chalcopyrite lithium gallium selenide | r2SCAN+rVV10 | magnetization M: 0.00 μB/atom
Ca4AlTaO8 [P21/c] | DFT (r2SCAN) | magnetization M: 0.00 μB/atom